cubic CsPbBr$_{3}$ by PBE+D3(BJ) (remark: doubtful: it includes the strain energy of another functional's geometry) → formation energy -1.50 eV per atom
InS, two-dimensional structure by MS2 → ionization potential 6.60 eV
Pd$_{2}$SiGe [P2$_{1}$/c, #14], SL with (m, n) = (2, 2) by DFT-PBE → density of states within about 0.4 eV of the Fermi level 0.275 states/eV per atom
CoRhNi$_{2}$Cu$_{2}$ [P3m1, #156], SL with (m, n) = (2, 2) by DFT (LDA) → net magnetic moment 0.48 μB per atom
In2SeS, sheet, two layers, parallel, Se over a hollow by HSE06@PBE → theoretical band gap 1.85 eV
In$_{2}$Ga$_{2}$Sb$_{3}$P [Cmm2, #35], SL with (m, n) = (1, 1) by PET-OMAD-S (machine-learned potential) → volume 29.1 Å³ per atom
SnTe$_{2}$, two-dimensional structure, bilayer, parallel stacking, Te over Te by r²SCAN+D3(BJ) → theoretical band gap 0.00 eV
HfZrTi$_{2}$O$_{8}$ [P2, #3], SL with (m, n) = (1, 1) by GW (G0W0@PBE) → theoretical band gap 4.46 eV
TiReS$_{2}$Se$_{2}$ [P3m1, #156] by r²SCAN+rVV10 → net magnetic moment 0.13 μB per atom
RuSi$_{2}$ [Fm$\bar{3}$m, #225] by PET-OMat-S (machine-learned potential) → formation energy -0.29 eV per atom [expt.: RuSi2 (phase not stated): formation enthalpy = -16 kcal/mol (298 K)]
CrMo [Cmmm, #65], SL with (m, n) = (1, 1) by DFT-PBE → density of states within about 0.4 eV of the Fermi level 0.809 states/eV per atom, Drude plasma energy (mean over directions) 7.531 eV, resistivity times mean free path, ρλ (mean over directions) 5.798 10⁻¹⁶ Ω m²
MgSiS3 [Cc] by DFT-PBEsol → elastic Debye temperature 297.4 K
HfBiZn [P4/mmm], 1 + 1 superlattice by DFT (LDA) (remark: doubtful: it includes the strain energy of another functional's geometry) → formation energy 0.03 eV per atom
Hf$_{2}$SiGeO$_{8}$ [Cmmm, #65], SL with (m, n) = (2, 2) by DFT-PBE (remark: doubtful: it includes the strain energy of another functional's geometry) → formation energy -2.73 eV per atom
InGaTe$_{2}$, two-dimensional structure, bilayer, parallel stacking, Te above a hollow site by PBE+D3(BJ) → theoretical band gap 0.86 eV
WTiO$_{4}$ [Cmmm, #65] by DFT-PBE → lattice constant a 6.681 Å, lattice constant b 6.919 Å, lattice constant c 2.873 Å, density 7.395 g/cm³, mean distance to the nearest neighbour 1.991 Å, mean distance from Ti to its 6 nearest neighbours 1.999 Å
Hf$_{2}$PdZn [P4/mmm, #123] by MACE-MPA-0 (machine-learned potential) → bulk modulus 117 GPa
VMoSSeTe$_{2}$ [P3m1, #156], SL with (m, n) = (2, 2) by PBE+D3(BJ) → net magnetic moment 0.13 μB per atom
Bi$_{2}$Se$_{2}$Te, two-dimensional structure, bilayer, parallel stacking, Se over Se by r²SCAN+D3(BJ) → binding energy of the two layers 0.176 J/m²
ZnMnS2 [P3m1] by PBE+D2 → net magnetic moment 1.25 μB per atom
VW [Pm-3m], 1 + 1 superlattice by DFT-r2SCAN → volume 14.4 Å³ per atom
PdNiGe$_{2}$ [Pmc2$_{1}$, #26] by DFT-PBE → formation energy -0.37 eV per atom
CdCl2, sheet, two layers, parallel, Cl over Cd by PBE+D3(BJ) → binding energy of the two layers 0.183 J/m²
ZrMoGe$_{2}$Si$_{2}$ [Amm2, #38] by PET-OMAD-S (machine-learned potential) → bulk modulus 147 GPa